With r2SCAN+rVV10, we obtain for the reaction GeCl4(g) → GeCl3* + Cl* (dissociative adsorption; GeCl3 goes to the Ge rest atom and Cl to the Ge adatom) at an adatom and the nearest rest atom (bare Ge and bare Ge) on clean Ge(111)-2×2 with adatoms (1.66 nm² cell) a length of the new Ge-Ge bond in the product of 2.44 Å and a length of the new Cl-Ge bond in the product of 2.18 Å.